| crystal | space group | method | result |
|---|---|---|---|
| Na12BeTe3F8 | I-43m | r2SCAN, quasi-harmonic to first order | mean linear thermal expansion at 300 K by r2SCAN 30.9 10⁻⁶/K; mean Grüneisen parameter at 300 K by r2SCAN 1.52; thermal pressure coefficient at 300 K by r2SCAN 3.23 MPa/K |
| SnO(SeO4) | C2/c | r2SCAN+rVV10 | energy of formation -1.11 eV per atom |
| cesium thallium fluoride (CsTlF4) | Amm2 | r2SCAN | static permittivity 7.0 |
| thallium magnesium bromide (Tl2MgBr4) | I4/mmm | r2SCAN+rVV10 | density 5.64 g/cm³; energy above competing phases 50 meV/atom; cohesive energy 3.02 eV/atom |
| NaZr2CS2 | P-3m1 | phonons alone in PBEsol, at 300 K | mean free path of electrons at 300 K 8.6 nm |
| strontium rhodium phosphide (SrRh2P2) | I4/mmm | r2SCAN | density 6.38 g/cm³; states at Fermi level 0.60 per eV per atom |
| double perovskite Sr2LuBiO6 | - | r2SCAN | density 7.50 g/cm³; energy above competing phases -55 meV/atom; cohesive energy 5.40 eV/atom |
| cubic perovskite cesium magnesium chloride | Pm-3m | r2SCAN | static permittivity 8.2 |
| sodium tetrachloroiodate | I4/mcm | r2SCAN+rVV10 | computed band gap 2.37 eV |
| titanium molybdenum ruthenium arsenide (TiMoRu2As2) | R3m | r2SCAN | energy of formation -0.50 eV per atom |
| CsHgSO4 | C2/m | r2SCAN+rVV10 | volume 17.5 Å³ per atom |
| barium thorium manganese arsenide (Ba2ThMn2As4) | C2/m | r2SCAN | density-of-states mass of the electrons 0.52 mₑ; electron mass in the lightest direction 0.25 mₑ; electron mass in the heaviest direction 1.88 mₑ; electrons' distance to the next band at their edge 0.86 eV; density-of-states mass of the holes 2.06 mₑ; hole mass in the lightest direction 0.46 mₑ |